With r2SCAN+rVV10, we obtain for a (0001)-oriented surface of ScSiS₃ (R3̄) an ionization energy of 6.53 eV.
Calculations on a (110)-oriented surface of BC₁₈O₂F₁₅ (P1̄) with r2SCAN+rVV10 yield an ionization energy of 6.80 eV.
Calculations on a (010)-oriented surface of La₂YTaO₅Se₂ (Cmcm) with DFT-r2SCAN yield an ionization energy of 6.42 eV.
Experiment gives AlSb (phase not stated) an ionisation energy of 5.22 eV (photothreshold). With r2SCAN+rVV10, we obtain for a (111)-oriented surface of aluminum antimonide (Pm3̄n) an ionization energy of 5.25 eV.
Calculations on a (11̄0)-oriented surface of lutetium copper oxide Lu₃CuO₆ (P1̄) with r2SCAN+U+rVV10 yield an ionization energy of 6.30 eV.
Calculations on a (0001)-oriented surface of magnesium palladium bromide MgPdBr₆ (P3̄1c) with DFT-r2SCAN yield an ionization energy of 7.36 eV.
Calculations on a (110)-oriented surface of Ga₂SbAs (I4̄2d) with r2SCAN+rVV10 yield an ionization energy of 4.93 eV.
Calculations on a (100)-oriented surface of sodium lithium iron oxide Na₂Li₃Fe₅O₁₀ (Pna2₁) with r2SCAN+U+rVV10 yield an ionization energy of 5.04 eV.